DFT results

## CoSi2 (cobalt disilicide) (space group Fm-3m), self-supporting film (orientation (110), thickness 1.13 nm), 6 atomic layers thick, top surface covered by an ordered nitrogen overlayer at 5 atoms nm⁻²
DFT (r2SCAN) results
remark: the adsorbed layer is unstable against desorbing as molecules
relaxed interlayer spacing (layers 1 and 2 from the top): 1.893 Å
relaxed interlayer spacing (layers 2 and 3 from the top): 1.868 Å
relaxed interlayer spacing (layers 3 and 4 from the top): 1.875 Å

## ZrSi2 (space group Cmcm), free-standing 1.1 nm thick (001) film, 6 atomic layers
DFT (r2SCAN) results
relaxed interlayer spacing (layers 1 and 2 from the top): 1.769 Å
relaxed interlayer spacing (layers 2 and 3 from the top): 1.887 Å
relaxed interlayer spacing (layers 3 and 4 from the top): 1.824 Å